{"compound": "Li8SiGeO8", "space_group": "Amm2", "system": "+1% uniaxial strain along [010]", "method": "HSE06", "calculated smallest direct gap [eV]": 6.256}
{"compound": "wurtzite-derived zinc silicon nitride", "system": "biaxially strained by +0.5% in the (001) plane", "method": "PBEsol", "calculated smallest direct gap [eV]": 3.564}
{"compound": "cubic PbTiSr2O6", "space_group": "Fm-3m, cubic", "method": "r2SCAN0", "calculated smallest direct gap [eV]": 4.220}
{"compound": "beta-lithium nitride", "space_group": "P63/mmc, hexagonal", "method": "HSE06@PBE", "calculated smallest direct gap [eV]": 3.352}
{"compound": "trigonal ZnMg2O3", "space_group": "P-3m1, trigonal", "system": "+1.6% [0001] uniaxial strain, lateral dimensions fixed", "method": "HSE06@PBE", "calculated smallest direct gap [eV]": 4.929}
{"compound": "monoclinic Li6NBr3", "space_group": "C2/m, monoclinic", "method": "HSE06@PBE", "calculated smallest direct gap [eV]": 3.483}
{"compound": "trigonal Hg3Mg3Se2Te4", "space_group": "P3m1, trigonal", "method": "HSE06", "calculated smallest direct gap [eV]": 0.930}
{"compound": "BaSnZr2O6", "space_group": "Cmcm", "method": "HSE06@PBE", "calculated smallest direct gap [eV]": 3.996}
{"compound": "Ge4S2SeTe", "space_group": "Pm", "method": "GW (G0W0 from PBEsol)", "remark": "doubtful: the step to a band edge, which was taken from another method's bands, may not hold here", "calculated smallest direct gap [eV]": 0.447}
{"compound": "rhombohedral SnGeTe2", "space_group": "R-3m, rhombohedral", "system": "biaxially strained by +0.8% in the (0001) plane", "method": "HSE06@PBE", "calculated smallest direct gap [eV]": 0.522}
{"compound": "triclinic Li3GaAs2Mo2O14", "space_group": "P-1, triclinic", "method": "PBE", "calculated smallest direct gap [eV]": 2.851}
{"compound": "monoclinic Zn2HgBeTe4", "space_group": "C2, monoclinic", "system": "biaxially strained by +1.6% in the (001) plane", "method": "HSE06@PBE", "calculated smallest direct gap [eV]": 1.634}
{"compound": "corundum-type Ta2Mg4O9", "space_group": "P-3c1, trigonal", "system": "biaxially strained by +1.2% in the (11-20) plane", "method": "HSE06@PBE", "calculated smallest direct gap [eV]": 6.176}
{"compound": "monoclinic Th2N2BrCl", "space_group": "P21/m, monoclinic", "system": "biaxially strained by -3% in the (001) plane", "method": "PBE0", "calculated smallest direct gap [eV]": 4.377}
{"compound": "orthorhombic Ti3HfO8", "space_group": "C222, orthorhombic", "system": "under 16 GPa", "method": "HSE06", "calculated smallest direct gap [eV]": 3.609}
{"compound": "InGaS2", "space_group": "R3m", "system": "on the lattice of InGaSe2", "method": "HSE06@PBE", "calculated smallest direct gap [eV]": 1.094}